Simulation summary

aminated monoclinic HfO2(001), with 3.8 bridging NH2 and 3.8 bridging OH per nm², reaction N-H* + Ru(tmm)(CO)3 → N-Ru(CO)3(tmm·H)* (Ru(tmm)(CO)3 = tricarbonyl(trimethylenemethane)ruthenium), 1.06 nm² cell by optB88-vdW//r2SCAN+rVV10 (remark: not checked against measurements; the slab has a lower form) -> reaction energy (from the separated reactants to the adsorbed products) 0.05 eV
TiN(100) (clean surface), reaction SiMe2(C2H4CF3)(NMe2) → SiMe2(C2H4CF3)* + NMe2* (SiMe2(C2H4CF3)(NMe2) = (dimethylamino)dimethyl(3,3,3-trifluoropropyl)silane), A = 1.16 nm² per cell by r2SCAN+rVV10 (remark: not checked against measurements) -> reaction energy (from the separated reactants to the adsorbed products) -0.68 eV
model SiOCH: methylated a-SiO2, 2.8 Si-CH3 nm⁻², 1.4 OH nm⁻², reaction O-H* + NiCp2 → O-Ni(C5H5)* + CpH (NiCp2 = bis(cyclopentadienyl)nickel) at a full inhibitor layer of (dimethylamino)trimethylsilane (bound by SiMe3(NMe2) + H* → SiC3H9* + C2H7N; 0.7 per nm²), 1.45 nm² supercell, gas pressure 10 Pa by transition-state theory on HSE06-D3(BJ)//r2SCAN+rVV10 (remark: not checked against measurements; one patch of a glass that a learned potential made; the slab may have a lower form; with estimated vibrations) -> Arrhenius activation energy of the reaction from the adsorbed state (250 °C) 1.69 eV, log10 of the rate constant of the reaction from the adsorbed state in s⁻¹ (250 °C) -4.5, log10 of the reverse rate constant in s⁻¹ (250 °C) 8.3, log10 of the reaction probability per collision (250 °C) -15.4